First-principles data

Formula	System	Method	Remark	Result
silanol-terminated SiO$_2$ (α-cristobalite, (101) face) with 4.9 single ≡Si–OH sites per nm²	Zr atom (in C16H42N4Zr; bonded to 4 N, and to O of the surface) of reacted Zr(NEt2)4 (turned into C16H42N4Zr (with H2 from the slab, on O)), adsorbate coverage of 0.61 per nm²	r²SCAN+rVV10	other products may be lower	min. Zr-N bond distance 2.02 Å; longest Zr–N bond length 2.41 Å; adsorbate–surface Zr–O bond length 2.04 Å; height z (z = 0 at the top heavy atom of the adsorbate-free surface) 2.1 Å
Ir(111), with a quarter layer of O in fcc hollows (2×2)	Zr atom (bonded to 4 N, and to O and Ir of the surface) of intact adsorbed Zr(NMe2)4, coverage 0.98 per nm²	r²SCAN+rVV10	-	min. Zr-N bond distance 2.06 Å; longest Zr–N bond length 2.43 Å; adsorbate–surface Zr–O bond length 2.26 Å; adsorbate–surface Zr–Ir bond length 2.79 Å; height z (z = 0 at the top heavy atom of the adsorbate-free surface) 1.5 Å
silicon (100) surface in the 2×1 reconstruction with one chlorine atom bonded to each dimer atom	Zr atom (in C8H24N4Zr; bonded to 4 N, and to Cl of the surface) of reacted Zr(NMe2)4 (split into C6H18ClN3Zr (with Cl from the slab, with no bond to the surface) and C2H6N (on Si)), adsorbate coverage of 0.85 per nm²	r²SCAN+rVV10	other products may be lower	min. Zr-N bond distance 2.03 Å; longest Zr–N bond length 2.67 Å; adsorbate–surface Zr–Cl bond length 2.54 Å; height z (z = 0 at the top heavy atom of the adsorbate-free surface) 2.1 Å
Si-terminated bare CoSi$_2$(111) surface (outermost trilayer Si-Co-Si)	Zr atom (bonded to 4 N, and to 3 Co of the surface) of intact adsorbed Zr(NEtMe)4, adsorbate coverage of 0.91 per nm²	r²SCAN+rVV10	-	min. Zr-N bond distance 2.12 Å; longest Zr–N bond length 2.34 Å; minimum Zr–Co bond distance to the substrate 3.23 Å; d$_{max}$(Zr–Co) to the surface 3.28 Å; height z (z = 0 at the top heavy atom of the adsorbate-free surface) 1.9 Å
hydroxylated wurtzite ZnO(0001), with 5.6 bridging OH per nm²	Zr atom (in C6H18N3Zr; bonded to 3 N, and to 2 O of the surface) of the adsorbed product of the step O-H* + Zr(NMe2)4 → O-Zr(NMe2)3* + HNMe2, coverage 0.92 per nm²	r²SCAN+rVV10	the slab has an unscreened polarization field; the product may have lower forms	min. Zr-N bond distance 2.06 Å; longest Zr–N bond length 2.35 Å; minimum Zr–O bond distance to the substrate 1.88 Å; d$_{max}$(Zr–O) to the surface 2.08 Å; height z (z = 0 at the top heavy atom of the adsorbate-free surface) 1.4 Å
bare TiN(100)	Zr atom (bonded to 4 N, and to N of the surface) of intact adsorbed Zr(NMe2)4, coverage 0.86 per nm²	r²SCAN+rVV10	-	min. Zr-N bond distance 2.12 Å; longest Zr–N bond length 2.22 Å; adsorbate–surface Zr–N bond length 2.34 Å; height z (z = 0 at the top heavy atom of the adsorbate-free surface) 2.4 Å
InGaZnO$_4$ (amorphous, 6.9 surface OH per nm²)	Zr atom (bonded to 4 N, and to O of the surface) of intact adsorbed Zr(NMe2)4, adsorbate coverage of 0.86 per nm²	r²SCAN+rVV10	one small patch, and a learned potential made the glass; the surface is metastable, as it has a lower form; at best metastable, as a reacted form is lower	min. Zr-N bond distance 2.04 Å; longest Zr–N bond length 2.27 Å; adsorbate–surface Zr–O bond length 2.20 Å; height z (z = 0 at the top heavy atom of the adsorbate-free surface) 1.1 Å